1. PdPtS₂ (space group #53): hybrid DFT (HSE06) calculated band gap 1.26 eV
2. Mn₆SiBC₂ (space group #12): DFT (r2SCAN) mass density 6.37 g/cm³, E_compound − E_competing phases 37 meV atom⁻¹, E_coh per atom 4.74 eV/atom, DOS at the Fermi level 0.32 per eV per atom
3. Bi₂TeO₆ (space group #148): r2SCAN+D3 total magnetic moment per atom 0.00 μ_B/atom
4. MgCdSe2 (space group Cmmm): hybrid DFT (HSE06) calculated direct band gap 2.58 eV
5. LiBO₂ (lithium metaborate) (space group #9): DFT (r2SCAN) electronic contribution to the dielectric constant from r2SCAN 2.80
6. Mn₂CrHf₂N₅ (space group #160): r2SCAN+rVV10 maximum on-site magnetic moment 3.58 μ_B, volume magnetization μ0M 0.00 T, energy of the lowest non-ferromagnetic order relative to the ferromagnetic state -309 meV per magnetic atom
7. L10 MnRh (space group #123): DFT-PBE total magnetic moment per atom 0.00 μ_B/atom
8. TlVMo₃S₈ (space group #187): r2SCAN+rVV10 ΔHf -0.96 eV/atom
9. VRe5B3 (space group C222): DFT (r2SCAN) volume per atom 11.3 A^3/atom
10. TiNbMn₂Ga (space group #107): DFT (r2SCAN) B0 143 GPa
11. CaPt₂In (space group #36): DFT (r2SCAN) mass density 11.13 g/cm³, E_compound − E_competing phases 109 meV atom⁻¹, E_coh per atom 4.75 eV/atom, DOS at the Fermi level 0.35 per eV per atom
12. CeSi₂ (cerium disilicide) (space group #141): DFT (r2SCAN) (remark: the magnetic order is undecided) total magnetic moment per atom 0.30 μ_B/atom
13. Cs3Sb (space group P63/m): r2SCAN+rVV10 total magnetic moment per atom 0.00 μ_B/atom
14. KMnFeO₄ (space group #11): r2SCAN+U calculated band gap 1.36 eV
15. ErRhIrSi2 (space group P4/nmm): DFT-PBE B0 171 GPa
16. Ca₉Ge (space group #139): DFT (r2SCAN) mass density 1.73 g/cm³, E_coh per atom 2.39 eV/atom, DOS at the Fermi level 0.61 per eV per atom